Simulation summary

HSE06 hybrid DFT run on MgO, Ge atom occupying a Mg lattice site, charge +1, spin 1/2, about Oh symmetry, nucleus: Ge with 6 O at 2.07 to 2.11 Å, part of the defect and with the most spin (remark: this charge is never the stable one; the isotropic part lacks core polarization) finished: ⁷³Ge Fermi contact hyperfine interaction = -1511 MHz, ⁷³Ge axial hyperfine parameter b (defined by A∥ = a + 2b) = 0.00 MHz
HSE06 hybrid DFT run on argutite (GeO2), complex formed by a N atom occupying an O lattice site and an Al atom occupying a Ge lattice site, charge +1, spin 1/2, about C1 symmetry, nucleus: Ge with 6 O at 1.82 to 2.03 Å, 2.78 Å from the atom with the most spin (remark: this charge is never the stable one; the isotropic part lacks core polarization) finished: ⁷³Ge Fermi contact hyperfine interaction = -7.33 MHz, ⁷³Ge axial hyperfine parameter b (defined by A∥ = a + 2b) = -0.87 MHz
r²SCAN on HSE06 geometries run on Ge, complex formed by interstitial H and a lattice vacancy, at the measured lattice, charge -2, spin 1/2, about Cs symmetry, nucleus: Ge with 4 Ge at 2.46 to 2.54 Å, 2.54 Å from the atom with the most spin, mean of 2 alike (remark: probably depends on the cell's size; sensitive to the k-mesh; the isotropic part lacks core polarization) finished: ⁷³Ge Fermi contact hyperfine interaction = -25.8 MHz, ⁷³Ge axial hyperfine parameter b (defined by A∥ = a + 2b) = -3.29 MHz
HSE06 hybrid DFT run on zinc-blende SiGe, Zn atom occupying a Si lattice site, an ordered alloy, charge -1, spin 1/2, about Cs symmetry, nucleus: Ge with 3 Si at 2.38 to 2.41 Å and 1 Zn at 2.39 Å, 3.93 Å from the atom with the most spin, mean of 2 alike (remark: probably depends on the cell's size; the isotropic part lacks core polarization) finished: ⁷³Ge Fermi contact hyperfine interaction = -3.91 MHz, ⁷³Ge axial hyperfine parameter b (defined by A∥ = a + 2b) = -1.83 MHz
DD-PBE0 on HSE06 geometries run on wurtzite AlN [P63mc], Ge on Al's site next to Mg on Al's site, charge +1, spin 1/2, about Cs symmetry, nucleus: Ge with 4 N at 1.85 to 1.88 Å, part of the defect, 4.95 Å from the atom with the most spin (remark: the isotropic part lacks core polarization) finished: ⁷³Ge Fermi contact hyperfine interaction = 0.38 MHz, ⁷³Ge axial hyperfine parameter b (defined by A∥ = a + 2b) = -0.12 MHz
PBEsol on HSE06 geometries run on monoclinic ZrO2, complex formed by a Mg atom occupying a Zr lattice site and a Ge atom occupying a Zr lattice site, charge -1, spin 1/2, about C1 symmetry, nucleus: Ge with 6 O at 1.85 to 2.04 Å, part of the defect, 1.85 Å from the atom with the most spin (remark: this charge is never the stable one; the isotropic part lacks core polarization) finished: ⁷³Ge Fermi contact hyperfine interaction = 7.77 MHz, ⁷³Ge axial hyperfine parameter b (defined by A∥ = a + 2b) = 0.16 MHz
r²SCAN on HSE06 geometries run on 4H-SiC, complex formed by an O atom occupying a C lattice site and a Ge atom occupying a Si lattice site, 4H polytype, charge +1, spin 1/2, on the hexagonal site of C and the quasi-cubic site of Si, about Cs symmetry, nucleus: Ge with 3 C at 1.93 Å, part of the defect and with the most spin (remark: the isotropic part lacks core polarization) finished: ⁷³Ge Fermi contact hyperfine interaction = -208 MHz, ⁷³Ge axial hyperfine parameter b (defined by A∥ = a + 2b) = -27.0 MHz